Computed values

unsupported (111) nanosheet comprising 5 cationic layers of orthorhombic Pca21-HfO₂, polar axis [001], (1×2) surface cell of 90 Å² with 3 × (OH⁻ adsorbed on the P+ surface, H⁺ on the P− surface) / r²SCAN+rVV10 (remark: not checked against measurements; sensitive to the arrangement of H; the k-mesh can miss a band edge) / ionisation energy EI on the P+ side: 6.37 eV / ionisation energy at the polarisation's negative face: 5.52 eV / Eea (positively polarised face): 2.16 eV / Eea (negatively polarised face): 1.31 eV / theoretical E_gap (counting any surface states): 4.21 eV
unsupported (101) nanosheet comprising 8 cationic layers of orthorhombic Pca21-Hf₀.₅Zr₀.₅O₂, polar axis c, Hf and Zr in alternate planes, at -1.5% biaxial strain, with 1 × (OH⁻ added on the positive face and H⁺ added on the negative face) per 36 Å² cell / r²SCAN+rVV10 (remark: the same calculation in HSE06 missed its lab check; sensitive to the arrangement of H; the k-mesh can miss a band edge) / bulk-referenced IP on the positive side of the polarization: 6.29 eV / ionization energy (IE) from the bulk VBM at the face with negative polarization charge: 6.26 eV
isolated slab with 7 metal-atom layers built from bulk P21/c ZrO₂ in the (101) orientation, nothing adsorbed on either face / HSE06 on r²SCAN+rVV10 geometries (remark: not checked against measurements; the k-mesh can miss a band edge) / ionisation energy (mean of both faces): 7.06 eV / depth of the conduction band minimum below the vacuum level, averaged over both faces: 1.52 eV / theoretical E_gap (counting any surface states): 5.54 eV